| crystal | space group | functional | frequency ω of the strongest infrared-active mode [1/cm] | integrated intensity of the strongest infrared absorption band [km/mol] | total infrared intensity [km/mol] | maximum polar-mode LO frequency ωLO [1/cm] |
|---|---|---|---|---|---|---|
| B₂CaO₆Pd | R3̄ | r2SCAN | 1206 | 7791 | 10321 | 1336 |